Calculated properties

formation of IrH(Me-amd)(CH3O)(CO) from Ir(Me-amd)(CO) and CH3OH by gas-phase oxidative addition, Me-amd: N,N'-dimethylacetamidinate by ωB97X-D3(BJ) => Ir partial charge in the first reactant (Hirshfeld scheme) 0.06 e, O–H interatomic distance for the bond undergoing reaction in the second reactant 0.96 Å, MBO of the reacting O–H bond in reactant 2 0.98, Hirshfeld charge at the O center of the second reactant -0.26 e